Computed values

When the jump of one solute Sb atom into a neighboring Ru vacancy in Ru [P63/mmc] (2.64 Å jump with fractional vector 0.33, 0.67, 0.5) is calculated with LAK + a wind-force scattering model (remark: the same calculation in r2SCAN missed its lab check; its sign is often wrong in transition metals), the electromigration wind-force coefficient K, Z*_wind × ρ, with j parallel to the jump vector (negative = force in the direction of electron flow) is 109 μΩ-cm.